DFT results

(2×2)-O/Ru(0001) (0.25 ML, hcp hollow), surface Ru atom (bonded to O and 9 Ru, and to Cl of the adsorbate; 1.1 Å below the adsorbate-free surface's top heavy atom; one of 4 alike) beside reacted Si2Cl6 (split into Cl4Si2 (on O and Ru) and 2 × Cl (on Ru)), coverage 0.99 per nm²
functional: r2SCAN on r2SCAN+rVV10 geometries
remark: other products may be lower
ground-state Bader charge of Ru: 0.36 e
Bader charge on core-ionised Ru, counting the hole's positive charge: 0.04 e